ordered Ga0.5Al0.5Sb (P-4m2), Ru_Ga defect, alloy with an ordered atomic arrangement; DD-RSH-CAM; distance from the Ru atom to its nearest neighbour, Sb (charge +1) 2.53 Å; displacement of the Ru atom from the lattice site (charge +1) 0.08 Å; distance from the Ru atom to its nearest neighbour, Sb (charge 0) 2.55 Å; displacement of the Ru atom from the lattice site (charge 0) 0.07 Å; distance from the Ru atom to its nearest neighbour, Sb (charge -1) 2.57 Å; displacement of the Ru atom from the lattice site (charge -1) 0.01 Å